Formula & Theory & Remark & Reaction energy (each species adsorbed separately) [eV] \\
\hline
dissociation of adsorbed CH$_{3}$C(O)$_{2}$CHC(CH)O into adsorbed CH$_{3}$C(O)$_{2}$CHC(C)O and H on Ru(10$\bar{1}$1) & RPBE//rev-vdW-DF2 & not checked against measurements & -0.50 \\